Computed values

Ni$_{13}$Ga$_{9}$ (100) (space group C2/m), no spin by DFT (r2SCAN) => γ$_{surf}$ 1.9 J/m^2